First-principles data

orthorhombic ordered Mn₂In₀.₅Al₀.₅B₂ (Cmmm, No. 65)
functional: AM05
remark: doubtful: it includes the strain energy of another functional's geometry
ΔEf: -0.25 eV atom⁻¹

monoclinic IrMoTi₂Si₄ (Pm, No. 6)
functional: PET-MAD-S 1.6 (machine-learned potential)
ΔEf: -0.54 eV atom⁻¹

rhombohedral Co₉MoTa₂ (R3m, No. 160)
functional: r²SCAN
remark: doubtful: it includes the strain energy of another functional's geometry
ΔEf: 0.00 eV atom⁻¹

hexagonal Cd₂AsCl (P6̄m2, No. 187)
functional: r²SCAN
ΔEf: -0.40 eV atom⁻¹

orthorhombic OsCa₂O₄ (Cmce, No. 64)
functional: DFT-LDA
remark: doubtful
ΔEf: -2.65 eV atom⁻¹

monoclinic Ge₃Sb₂Se₃Te₃ (C2/m, No. 12)
functional: r²SCAN
remark: doubtful: it includes the strain energy of another functional's geometry
ΔEf: -0.04 eV atom⁻¹

rhombohedral ordered Ga₀.₆Al₀.₄P₀.₆As₀.₄ (R3m, No. 160)
functional: PET-OMAD-S+D3(BJ) (machine-learned potential)
ΔEf: -0.37 eV atom⁻¹

cubic NiGe (F4̄3m, No. 216)
functional: DFT-LDA
ΔEf: 0.38 eV atom⁻¹

orthorhombic TaCu (Cmcm, No. 63)
functional: GGA-PBEsol
ΔEf: 0.11 eV atom⁻¹

cubic PbHfSr₂O₆ (Fm3̄m, No. 225)
functional: GGA-PBE
ΔEf: -2.44 eV atom⁻¹

monoclinic MnCrIn₂O₆ (P2₁/c, No. 14)
functional: PBE+U
ΔEf: -2.04 eV atom⁻¹

rhombohedral AlInO₃ (R3c, No. 161)
functional: DFT-LDA
remark: doubtful: it includes the strain energy of another functional's geometry
ΔEf: -2.58 eV atom⁻¹